Calculated properties

Mg2Co3Ga in R-3m, +1% biaxial strain in the (0001) plane by SevenNet-l3i5 (machine-learned potential) => cell volume per atom 14.2 Å3/atom